[PBEsol on r²SCAN geometries] additional Rh atom in carbon-doped oxide (SiCOH) with one methyl per Si atom, total charge -1, EF halfway between the band edges, sample mean over cells with the metal at each cell's lowest-energy site (remark: not checked against measurements; the glass is a bond-switching model): solution energy with respect to elemental bulk Rh = 4.40 eV, dissolution energy with respect to a free Rh atom = -2.28 eV
[transition-state theory on optB88-vdW//r²SCAN+rVV10 (no better than guessing on published processes)] bare Cu(111) versus amorphous TiO2 with 4.1 OH per nm², initial uptake of HfCl4 after the inhibitor trimethoxy(propyl)silane (100 Pa; a layer with a one-molecule gap in each cell wherever it stays), precursor at 10 Pa (remark: r2SCAN+rVV10 missed its lab check on sticking probabilities; first steps on ideal surfaces, not a film's selectivity; one patch of a glass that a learned potential made; the limits are for a further step that takes 1 s or no time; this approach missed its lab check on selectivity; uptake on TiO2 may be too high): lower estimate of log10 of the relative uptake rate, Cu(111) vs. TiO2, at T = 150 °C = -8.1, lower estimate of log10 of the relative uptake rate, Cu(111) vs. TiO2, at T = 250 °C = -9.6, lower estimate of log10 of the relative uptake rate, Cu(111) vs. TiO2, at T = 350 °C = -10.6, orders of magnitude by which uptake on Cu(111) is faster than on TiO2 at 150 °C, upper limit = 0.0, orders of magnitude by which uptake on Cu(111) is faster than on TiO2 at 250 °C, upper limit = 0.0, orders of magnitude by which uptake on Cu(111) is faster than on TiO2 at 350 °C, upper limit = 0.0
[transition-state theory on rev-vdW-DF2//r²SCAN+rVV10] bare TiN(100) surface, reaction RuCp2 → C10H9Ru* + H* (by C-H scission, with the H going to the surface's N; RuCp2 = bis(cyclopentadienyl)ruthenium) at a full inhibitor layer of butanethiol (bound by BuSH → C4H9S* + ½ H2; 5.6 per nm²), at a gas pressure of 10 Pa, in a 1.78 nm² simulation cell (remark: not checked against measurements; from a constrained structure, not a true saddle; the inhibitors move aside, over an unknown barrier; the reference layer relaxed to a lower form; with estimated vibrations): log k (base 10, k in s⁻¹) for the surface reaction from the adsorbed state at 250 °C = -51.1
[optB88-vdW//rev-vdW-DF2] the reaction Cu(Cp)* + O* → Cu* + cyclo[CH(O)CHCHCHCH]* on Cu(111) (remark: the same calculation in rev-vdW-DF2 missed its lab check; the saddle is only one stage's, and another may be higher; DFT didn't follow the whole path): activation barrier from reactants adsorbed at infinite separation = 0.89 eV
[rev-vdW-DF2] W(110) with adsorbed WO(CH3)F3 (remark: some starts fell apart, so it may be short-lived): nearest-neighbour distance from adsorbate W to surface W = 2.60 Å, minimum bond length from adsorbed-species carbon to surface tungsten = 2.52 Å, minimum bond length from adsorbed-species hydrogen to surface tungsten = 2.05 Å, minimum bond length from adsorbed-species fluorine to surface tungsten = 2.15 Å, minimum bond length from adsorbed-species oxygen to surface tungsten = 2.07 Å, W–C bond distance in the adsorbate = 2.17 Å
[r²SCAN-D4//ωB97X-D3(BJ)] gas-phase dissociative electron attachment e⁻ + SiMe2(CF3) → SiMe2 + CF3⁻ (remark: not checked against measurements): reaction threshold energy from thermochemistry at 0 K = 1.31 eV
[rev-vdW-DF2] Ti(CH2)Cl3 on the silicon-terminated (021) surface of C49-phase TiSi2 (lattice parameters a < c < b): minimum bond length from adsorbed-species titanium to surface silicon = 2.69 Å, nearest-neighbour distance from adsorbate Ti to surface Ti = 2.93 Å, minimum bond length from adsorbed-species carbon to surface silicon = 1.91 Å, minimum bond length from adsorbed-species carbon to surface titanium = 2.29 Å, minimum bond length from adsorbed-species chlorine to surface titanium = 2.83 Å, Ti–C bond distance in the adsorbate = 2.32 Å
[r²SCAN+rVV10] a-Ta2O5 (4.7 OH/nm²), tetrakis(tert-butoxo)hafnium adsorbed, in-plane cell area 1.27 nm² (remark: crowded by its periodic images; one patch of a glass that a learned potential made; the slab has a lower form): closest approach of the molecule's O to any surface Ta atom = 2.03 Å, closest approach of the molecule's Hf to any surface O atom = 2.12 Å, largest Hf-O bond stretch on adsorption = 20 %, total Bader charge of the adsorbed molecule = 0.14 e
[transition-state theory on r²SCAN+rVV10] clean ruthenium (0001) surface, reaction MoO2Cl2 → MoOCl2* + O* at a full inhibitor layer of butanethiol (bound by BuSH → C4H9S* + ½ H2; 5.7 per nm²), at a gas pressure of 10 Pa, in a 1.57 nm² simulation cell (remark: not checked against measurements; from a constrained structure, not a true saddle; the inhibitors move aside, over an unknown barrier; the top may be a constrained point on the way into the layer; with estimated vibrations): activation energy of the reaction from the adsorbed state, from the local Arrhenius slope at 400 °C = 1.74 eV, log10 A (s⁻¹), reaction from the adsorbed state, 400 °C = 12.6, log k (base 10, k in s⁻¹) for the surface reaction from the adsorbed state at 400 °C = -0.4, log10(k_rev/s⁻¹) at 400 °C = -2.1, log10(forward TOF / s⁻¹) at 400 °C, without the back reaction = -9.0
[harmonic transition-state theory on RPBE//rev-vdW-DF2] SiH2I2* → SiHI2* + H* on Si-terminated tetragonal MoSi2(112) with 16.9 preadsorbed Si atoms/nm², slab cell with a surface area of 1.24 nm² (remark: the surface itself rearranges; the layer rearranges into a lower form than its reference; the layer has a lower arrangement that the search missed; counts from the reactant's rearranged layer; a lower path, on which other bonds change too, may exist): log10 of the backward rate constant in site⁻¹ s⁻¹ at 300 °C and unit coverages = -0.6
[scalar-relativistic MP2] neutral Ru atom interacting with a neutral La atom in vacuum, lowest-lying state found, central collision (b = 0), energy in the centre-of-mass frame (remark: not checked against measurements): minimum approach distance at an energy of 30 eV = 1.395 Å, minimum approach distance at an energy of 100 eV = 1.183 Å, minimum approach distance at an energy of 300 eV = 0.966 Å, minimum approach distance at an energy of 1000 eV = 0.716 Å
[r2SCAN meta-GGA] α-Ga2O3 (R-3c), W on Ga's site: Bader charge of the W atom in charge state +3 = 3.17 e, Bader charge of the W atom in charge state +2 = 2.83 e, Bader charge of the W atom in charge state +1 = 2.44 e, Bader charge of the W atom in charge state 0 = 1.97 e
[r²SCAN-D4//ωB97X-D3(BJ)] gas-phase reaction HfCpCl3 + Si(OCH3)(OSiH3)3 → Hf(CH3O)Cl3 + Si(OSiH3)3(cyclo[CHCHCHCHCH]), second reactant: a molecular model of a methoxy group; surface modeled: silica (remark: not checked against measurements): enthalpy change from reactants to products at 298 K = 92.2 kJ/mol
[transition-state theory on RPBE//r²SCAN+rVV10] SiO2(101) surface (α-cristobalite) bearing 4.9 OH/nm² as single silanols, reaction O-Zr(NEtMe)3* + NH3 → O-Zr(NH2)(NEtMe)2* + HNEtMe (co-reactant's ligand exchange; following O-H* + Zr(NEtMe)4 → O-Zr(NEtMe)3* + HNEtMe; the grafted Zr is bonded to one O and one OH of the surface), in-plane supercell area 1.63 nm² (remark: r2SCAN+rVV10 missed its lab check on barriers; a lower path may exist; the products lie above the transition state): lg(k/s⁻¹), adsorbed state → TS, at 300 °C = 9.0
[ωB97M-V//ωB97X-D3(BJ)] dissociation of Al(SiH3)⁺ into Al⁺ and SiH3 in the gas phase (remark: not checked against measurements): dissociation energy at 0 K = 0.79 eV
[r²SCAN-D4/SMD//B3LYP-D4 with no outer waters and a literature proton hydration energy] ionization of C2H7O7P2⁻ to its conjugate base C2H6O7P2²⁻ and H⁺ in aqueous solution, ligand, in any protonation state: 1-hydroxyethane-1,1-diphosphonate (remark: the same calculation in ωB97M-V/SMD missed its lab check; the method's mean absolute error on like measurements is 3.4 log units): acid dissociation constant (pKa) at 25 °C = 6.9
[r2SCAN meta-GGA] InSb (F-43m), in tension along [110], other stresses relaxed: ρv² of the slowest elastic wave at 20% elongation = 1.9 GPa
[PBEsol (partly with r²SCAN force constants) + T-matrix and Boltzmann transport] rutile GeO2 (P42/mnm), S at the O position (SO), uncharged defects, concentration 1×10^20 cm^-3 (remark: the same calculation in r2SCAN missed its lab check): average rate of phonon scattering by defects at 1.5 THz = 0.46 ns⁻¹, average rate of phonon scattering by defects at 2 THz = 1.6 ns⁻¹, average rate of phonon scattering by defects at 3 THz = 14 ns⁻¹, average rate of phonon scattering by defects at 4 THz = 76 ns⁻¹, average rate of phonon scattering by defects at 6 THz = 74 ns⁻¹, average rate of phonon scattering by defects at 8 THz = 62 ns⁻¹
[LAK on r²SCAN geometries] a-InGaO (In:Ga = 1:2), Ga atom (neighbours O at 1.89, 1.91 and 2.02 Å; H at 1.79 Å; nearest metal In at 2.79 Å; 1.54 Å from the defect) at an O vacancy holding one H (charge -1; as H on metal; the missing O was bonded to 2 In and 1 Ga; nearest metals Ga at 1.5 Å, In at 2.0 Å, In at 2.4 Å, Ga at 3.0 Å and Ga at 3.4 Å) (remark: such values missed their lab check; a learned potential made the glass; metals trap two of the electrons, and in HSE06 such forms are almost never as stable as charge +1): ⁷¹Ga quadrupolar coupling constant C_Q = 14.0 MHz, η (EFG) = 0.66
[PBEsol (partly with r²SCAN force constants) + T-matrix and Boltzmann transport] ZnInGaO4 (R3m), Zr on In's site, ordered model, charge +1, no free-carrier scattering, averaged over directions (remark: the same calculation in r2SCAN missed its lab check on dopants that give free carriers; the defect's scattering is probably a little low; the change in the bonds probably reaches beyond the atoms calculated; the real, disordered material conducts heat much less well): defect density required to reduce the lattice thermal conductivity by 10% at 300 K = 2.6e+20 cm^-3
[LAK on r²SCAN geometries] a-InGaO (In:Ga = 1:5), O atom (bonded to 3 Ga at 1.86 to 1.93 Å) (the higher in coupling of 2 such), quenched sample no. 1, free of defects (remark: such values missed their lab check; a learned potential made the glass): ¹⁷O C_Q = 5.70 MHz
[PBE0-D3(BJ)/SMD//B3LYP-D4] the aqueous oxidation of the Si-H bond of Si(SiH3)(OH)2-H (a cluster model of silicon) by H2O2, 3 further explicit waters, etchant at 1 mol/L, an alternative to the lowest path found, multistep oxidation (remark: this method missed its lab check): Gibbs free energy of activation ΔG‡ at 25 °C for the greatest climb from the reactants or any previously reached minimum = 99.3 kJ/mol
[ωB97M-V//ωB97X-D3(BJ)] gaseous MnCl(CO)5, name: pentacarbonylchloromanganese (remark: a ground state's spin is unsure): E(cation//cation) − E(cation//neutral) = -0.47 eV
[HSE06 on r²SCAN geometries] amorphous indium gallium zinc oxide with an atomic ratio of In:Ga:Zn = 3:1:1, In atom (bonded to 6 O at 2.12 to 2.28 Å), quenched sample no. 4, free of defects (remark: such values missed their lab check, which had only other elements; a learned potential made the glass): quadrupole coupling constant C_Q of ¹¹⁵In = 163 MHz
[HSE06 hybrid DFT] V_Si near the interface of Si0.5Ge0.5 grown pseudomorphically on Si(001), 3.4 Å into Si from interface 1, 4-fold Si-coordinated site (remark: one site in one model; one charge is only metastable; this method missed its lab check): vertical trap level above EV of Si0.5Ge0.5, charge state +1 → 0 = -0.15 eV, E_relax after vertical transition (+1 → 0) = 0.16 eV, mass-weighted atomic displacement on charge capture or emission, ΔQ (+1/0) = 7.5 amu^½ Å
[r2SCAN meta-GGA] amorphous indium gallium zinc oxide with an atomic ratio of In:Ga:Zn = 4:1:1, O atom (bonded to 3 In and 1 Ga at 2.00 to 2.21 Å), quenched sample no. 3, free of defects (remark: such values missed their lab check; a learned potential made the glass): ¹⁷O C_Q = 2.59 MHz, η (EFG) = 0.43
[HSE06 on r²SCAN+rVV10 geometries] AlN in the rock-salt (B1) structure with O replacing 12.5% of the anions and 4.17% of the cation sites left vacant for charge compensation, fully relaxed Al46N42O6 supercell (remark: this method missed its lab check): computed energy band gap (counting any defect levels) = 6.1 eV
[r2SCAN meta-GGA] interstitial O in the coincidence interface between N-terminated WC-type TaN(0001) and Si-terminated CoSi2(111), one impurity atom per 0.86 nm², near-coincidence match of 7:12 surface cells, in-plane rotation 10.9°, misfit accommodated by straining TaN -2.2% and -2.2% (remark: not checked against measurements; an idealized interface, with no sites tried inside the TaN; a lower structure may exist; the clean interface may be only metastable): lowest segregation energy relative to an interstitial site in bulk CoSi2 (negative = favored) = -1.36 eV
[r²SCAN+rVV10] a parallel bilayer of GaSe-type AlS on H-MoTe2 with its upper layer shifted 5/12 of the cell's long diagonal from AbA AbbA stacking, sites lettered from the bottom, anions in capitals, strained to a common lattice, AbA BccB is at 1/3 (remark: not checked against measurements): energy relative to AbA BccB stacking = 8.37 meV per unit cell, perpendicular distance between facing atomic planes of neighbouring layers = 3.504 Å, electrostatic potential difference (vacuum above minus vacuum below) = 74.5 mV
[r2SCAN meta-GGA] Σ49 (9-14)[11-2] symmetric tilt grain boundary in bcc Mo: distance from the centre of the largest interstitial void to the nearest atomic nucleus = 2.25 Å
[r²SCAN on r²SCAN+rVV10 geometries] borophosphosilicate glass (BPSG) with 3 B and 2 P atoms per 14 Si atoms (Si28B6P4O75 cell), reaction P-O + H2 → P-H + H-O of one molecule with one P-O bond, single representative site, bond length 1.56 Å, bond angle 143° at the leaving O, nearest neighbors 4 O for the attacked P and 1 P and 1 Si for the leaving O (remark: not checked against measurements; the glass is a bond-switching model): initial-state energy (molecule next to the bond) referenced to the free gas and the bare glass = 0.38 eV
[ωB97M-V//ωB97X-D3(BJ)] gas-phase reaction SiCl(CH3)3 + SiF(OH)(OSiH3)2 → Si(CH3)3(OSiF(OSiH3)2) + HCl, second reactant: a molecular model of a silanol beside a fluoride; surface modeled: silica (remark: not checked against measurements): ΔH‡ (298 K, singlet path, vs. separated reactants) = 101.9 kJ/mol